DFT results

Task: estimate the DFT (r2SCAN) result for ZrGaSe [P4/nmm, no. 129].
Answer: ρ(300 K) 32.8 micro-ohm cm

Q: What does DFT (r2SCAN) give for TiMoGe4 [C2/m, no. 12] (lattice parameters set to VMoGe4 values)?
A: The ρ(300 K) is 15.0 micro-ohm cm.

Q: What does DFT (r2SCAN) give for CaAuZn2Sn [I4mm, no. 107]?
A: The ρ(300 K) is 19.9 micro-ohm cm.

Task: estimate the DFT-PBEsol result for Sc2TiAlN [P4/mmm].
Answer: ρ(300 K) 31.5 micro-ohm cm

Task: estimate the DFT-PBEsol result for Nb2MoAu2 [I4/mmm, no. 139].
Answer: ρ(300 K) 31.6 micro-ohm cm

Task: estimate the DFT-PBEsol result for Cu6SnSb [Fm-3m, no. 225].
Answer: ρ(300 K) 7.2 micro-ohm cm

Task: estimate the DFT (r2SCAN) result for Ti2CSn [R-3m, no. 166].
Answer: ρ(300 K) 20.4 micro-ohm cm

Task: estimate the DFT (r2SCAN) result for hcp cadmium [P63/mmc, no. 194].
Answer: ρ(300 K) 13.2 micro-ohm cm
As measured, it has a resistivity of 7.3 μΩ cm (hcp, 293 K).